Computed values

Crystal	Case	Method	Remark	Impurity segregation energy at its preferred segregation site, relative to its preferred site in bulk molybdenum (negative if bound) [eV]
Al solute at the Σ19(116)[11̄0] symmetric tilt GB in bcc Mo	1.63 solute atoms per nm²	RPBE	the same calculation in r2SCAN missed its lab check	-0.58